Within binary-encounter-Bethe (BEB) theory on Hartree-Fock orbitals with an ωB97M-V threshold, gaseous NHSiMe3 (name: trimethylsilylaminyl radical) is found to have a peak total electron-impact ionization cross section of 13.6 Å². Within binary-encounter-Bethe (BEB) theory on Hartree-Fock orbitals with an ωB97M-V threshold, gaseous Ca(OH)2 (name: dihydroxocalcium) (remark: not checked against measurements) is found to have a peak total electron-impact ionization cross section of 7.29 Å² and an electron energy at the peak of the ionization cross section of 77 eV. Within binary-encounter-Bethe (BEB) theory on Hartree-Fock orbitals with an ωB97M-V threshold, gaseous GaMe2Cl (name: chlorodimethylgallium) (remark: not checked against measurements) is found to have a peak total electron-impact ionization cross section of 11.9 Å² and an electron energy at the peak of the ionization cross section of 73 eV. gaseous GeCl2(OH) (name: dichloro(hydroxo)germanium) was studied in binary-encounter-Bethe (BEB) theory on Hartree-Fock orbitals with an ωB97M-V threshold (remark: not checked against measurements), where its peak total electron-impact ionization cross section equals 10.5 Å² and its electron energy at the peak of the ionization cross section equals 74 eV. gaseous TiCpH3 (name: (cyclopentadienyl)trihydridotitanium) was studied in binary-encounter-Bethe (BEB) theory on Hartree-Fock orbitals with an ωB97M-V threshold (remark: not checked against measurements; Hartree-Fock's electronic state may differ from DFT's), where its peak total electron-impact ionization cross section equals 15.1 Å² and its electron energy at the peak of the ionization cross section equals 74 eV. gaseous Mo(CO)4(N2) (name: tetracarbonyl(dinitrogen)molybdenum) was studied in binary-encounter-Bethe (BEB) theory on Hartree-Fock orbitals with an ωB97M-V threshold (remark: not checked against measurements; its ionization threshold is unsure; Hartree-Fock's electronic state may differ from DFT's), where its peak total electron-impact ionization cross section equals 18.4 Å² and its electron energy at the peak of the ionization cross section equals 89 eV. gaseous CrS (name: chromium monosulfide) was studied in binary-encounter-Bethe (BEB) theory on Hartree-Fock orbitals with an ωB97M-V threshold (remark: not checked against measurements; its ionization threshold is unsure; Hartree-Fock's electronic state may differ from DFT's; spin-contaminated), where its peak total electron-impact ionization cross section equals 7.74 Å² and its electron energy at the peak of the ionization cross section equals 62 eV. gaseous N2F2 (name: difluorodiazene) was studied in binary-encounter-Bethe (BEB) theory on Hartree-Fock orbitals with an ωB97M-V threshold, where its peak total electron-impact ionization cross section equals 4.78 Å².